Calculated properties

Na₂SnTeO₆ [R3, #146], under uniaxial strain of -2% in the [0001] direction
functional: PBEsol
E_strained − E_unstrained: 1.341 meV per atom
uniaxial tensile stress (negative in compression): -1.644 GPa

PbCdSn2Te4 [P2/m], -2.4% uniaxial strain along [001], other dimensions held
functional: HSE06
E_strained − E_unstrained: 4.469 meV per atom
uniaxial tensile stress (negative in compression): -1.889 GPa

Sc₂S₃ [C2/m, #12], uniaxial strain ∥ [010]: -2.25%, transverse dimensions constant
functional: r2SCAN
E_strained − E_unstrained: 4.967 meV per atom
uniaxial tensile stress (negative in compression): -3.375 GPa

B₂PAs [P4̄m2, #115], shear strain of +1.5% between the [100] and [001] directions
functional: GFN1-xTB (tight binding)
E_strained − E_unstrained: 1.365 meV per atom
tangential stress: 2.327 GPa

MgZn2O3 [P3m1], +1% biaxial strain in the (0001) plane
functional: rigid-ion Morse (force field)
E_strained − E_unstrained: 1.769 meV per atom
average in-plane stress (tensile positive): 2.368 GPa

InAl4P3As2 [Imm2], -2.4% biaxial strain in the (001) plane
functional: PBEsol
E_strained − E_unstrained: 9.319 meV per atom
average in-plane stress (tensile positive): -2.864 GPa

NiAs-type MgSe, (0001)-plane biaxial strain: +1.5%
functional: PBEsol
E_strained − E_unstrained: 4.002 meV per atom
average in-plane stress (tensile positive): 2.110 GPa

ordered GaAs₀.₅Sb₀.₅ [P4̄m2, #115], (001)-plane biaxial strain: +2.25%
functional: PBEsol
E_strained − E_unstrained: 6.815 meV per atom
average in-plane stress (tensile positive): 1.902 GPa

CuAu-ordered CuInS₂, (001)-plane biaxial strain: +0.5%
functional: r2SCAN
E_strained − E_unstrained: 0.267 meV per atom
average in-plane stress (tensile positive): 0.398 GPa

zincblende CdTe [F4̄3m, #216], under uniaxial strain of +1% in the [111] direction
functional: PET-MAD-S 1.6 (machine-learned potential)
E_strained − E_unstrained: 0.281 meV per atom
uniaxial tensile stress (negative in compression): 0.355 GPa

Li2BaTiO4 [I-42m], +0.75% uniaxial strain along [001]
functional: LDA
E_strained − E_unstrained: 0.210 meV per atom
uniaxial tensile stress (negative in compression): 0.836 GPa

SrNbNO₂ [I4cm, #108], under uniaxial strain of +1% in the [110] direction
functional: r²SCAN+rVV10
E_strained − E_unstrained: 1.047 meV per atom
uniaxial tensile stress (negative in compression): 2.526 GPa

Cu₂GeSSe₂ [Cmc2₁, #36], under biaxial strain of +2.4% in the (010) plane, other dimensions fixed
functional: r2SCAN
E_strained − E_unstrained: 11.52 meV per atom
average in-plane stress (tensile positive): 3.563 GPa

chalcopyrite ZnSnN₂, under biaxial strain of +1% in the (001) plane, other dimensions fixed
functional: PET-MAD-S 1.6 (machine-learned potential)
E_strained − E_unstrained: 2.575 meV per atom
average in-plane stress (tensile positive): 2.997 GPa

GaPOS₃ [P1, #1], under uniaxial strain of -2.4% in the [001] direction
functional: PBEsol
E_strained − E_unstrained: 1.080 meV per atom
uniaxial tensile stress (negative in compression): -0.681 GPa

Cd4SSe2Te [R3m], +2% biaxial strain in the (10-10) plane, other dimensions held
functional: LDA
E_strained − E_unstrained: 8.078 meV per atom
average in-plane stress (tensile positive): 2.209 GPa

Ga₂AlN₂P [Imm2, #44], (100)-plane biaxial strain: +1.5%
functional: WC
E_strained − E_unstrained: 5.824 meV per atom
average in-plane stress (tensile positive): 4.547 GPa

rock-salt BaO [Fm-3m], +1.5% shear strain between [001] and [110]
functional: PET-OMat-S (machine-learned potential)
E_strained − E_unstrained: 0.575 meV per atom
tangential stress: 0.546 GPa

zincblende AlAs, (110)-plane biaxial strain: -0.75%
functional: rSCAN
E_strained − E_unstrained: 1.356 meV per atom
average in-plane stress (tensile positive): -1.232 GPa

ordered Sc₀.₂₅In₀.₂₅Al₀.₅N [C2/m, #12], (001)-plane biaxial strain: +1%
functional: PBEsol
E_strained − E_unstrained: 2.507 meV per atom
average in-plane stress (tensile positive): 4.149 GPa

beta-HgS, shear strain of +2.4% between the [110] and [001] directions
functional: PET-OMAD-S (machine-learned potential)
E_strained − E_unstrained: 1.081 meV per atom
tangential stress: 0.553 GPa

BaPt2Zn2 [I4/mmm], +2.25% shear strain between [100] and [001]
functional: PET-OMAD-S (machine-learned potential)
E_strained − E_unstrained: 1.192 meV per atom
tangential stress: 0.831 GPa

Sc₂PbTiO₆ [R3, #146], (0001)-plane biaxial strain: +2.4%
functional: r2SCAN
E_strained − E_unstrained: 14.27 meV per atom
average in-plane stress (tensile positive): 7.536 GPa

Zn₂GaPN₄ [I4̄, #82], (001)-plane biaxial strain: +3%
functional: PET-MAD-S 1.6 (machine-learned potential)
E_strained − E_unstrained: 13.93 meV per atom
average in-plane stress (tensile positive): 6.815 GPa

Ba₂CdTeO₆ [R3̄, #148], under biaxial strain of +3.6% in the (0001) plane, other dimensions fixed
functional: SevenNet-0+D3(BJ) (machine-learned potential)
E_strained − E_unstrained: 26.81 meV per atom
average in-plane stress (tensile positive): 7.343 GPa

ordered Cd₀.₄Zn₀.₆S₀.₂Se₀.₈ [R3m, #160], under biaxial strain of -4.5% in the (112̄0) plane, other dimensions fixed
functional: r2SCAN
E_strained − E_unstrained: 47.67 meV per atom
average in-plane stress (tensile positive): -7.558 GPa

NaIn₂I₃ [Immm, #71], (010)-plane biaxial strain: -1.5%
functional: r2SCAN
E_strained − E_unstrained: 2.453 meV per atom
average in-plane stress (tensile positive): -0.689 GPa

BeSe [P4/nmm, #129], under uniaxial strain of +0.5% in the [100] direction
functional: PET-OMAD-S+D3(BJ) (machine-learned potential)
E_strained − E_unstrained: 0.176 meV per atom
uniaxial tensile stress (negative in compression): 0.657 GPa

CuHg₂InSe₄ [I4̄, #82], (001)-plane biaxial strain: +1%
functional: r2SCAN
E_strained − E_unstrained: 0.789 meV per atom
average in-plane stress (tensile positive): 0.471 GPa

In₂AlAsSb₂ [P3m1, #156], (0001)-plane biaxial strain: -1%
functional: PBEsol
E_strained − E_unstrained: 1.955 meV per atom
average in-plane stress (tensile positive): -1.039 GPa

ordered Sn₀.₂₅Si₀.₇₅ [R3m, #160], (0001)-plane biaxial strain: +1.6%
functional: PBEsol
E_strained − E_unstrained: 5.816 meV per atom
average in-plane stress (tensile positive): 2.527 GPa

RbCdIrBr4Cl2 [C2], +1.2% biaxial strain in the (100) plane
functional: MACE-MPA-0+D3(BJ) (machine-learned potential)
E_strained − E_unstrained: 0.444 meV per atom
average in-plane stress (tensile positive): 0.185 GPa